- TiPt8 (#139), r²SCAN geometry: PBEsol (ρ₀λ)_a, constant mean free path 7.77 ×10⁻¹⁶ Ω m², ρλ along the c axis at constant λ 6.90 ×10⁻¹⁶ Ω m², resistivity times electron mean free path (same λ for all states, from the directional mean of the conductivity) 7.46 ×10⁻¹⁶ Ω m²
- InGaZnO4 (amorphous), In atom (bonded to 6 O; 3.78 Å from the defect) at interstitial H (charge -1; as a hydroxyl; nearest metals Ga at 2.4 Å, Ga at 2.5 Å, Zn at 2.8 Å, Ga at 2.9 Å and Ga at 3.1 Å): r2SCAN (remark: such values missed their lab check, which had only other elements; a learned potential made the glass; metals trap two of the electrons, and in HSE06 such forms are almost never as stable as charge +1) nuclear quadrupole interaction constant C_Q(¹¹⁵In) 250 MHz, quadrupolar asymmetry parameter ηQ 0.82
- wurtzite AlN co-doped with Ca (25% of cation sites) and Si (25% of cation sites), fully relaxed, one Al24Ca12Si12N48 SQS, uniform switching through the layered hexagonal (P6_3/mmc) structure: r2SCAN+rVV10 saddle-point volume per cation site 22.40 Å3, transition-state c/a ratio 1.310, calculated bandgap (at the transition state) 2.34 eV
- fluorosilicate glass (SiOF) with 7% F (modelled as Si36F8O68), one triplet O2 molecule, at one cell's bottleneck, in a ring of 7 Si and 7 O atoms, centred 2.06 Å from the nearest atom of the undisturbed glass, closest contact O to O 2.57 Å: r2SCAN+rVV10 (remark: not checked against measurements; the glass is a bond-switching model; the search can miss sites where the gas takes an electron or reacts) ETS − E_gas for permeation (TS: highest point of the easiest path through the glass, gas: free-gas reference state) 0.35 eV, diffusion energy barrier ΔE_diff (top of the easiest pathway through the glass, with the lowest-energy site as zero) 0.67 eV, ZPE correction to the permeation barrier 0.05 eV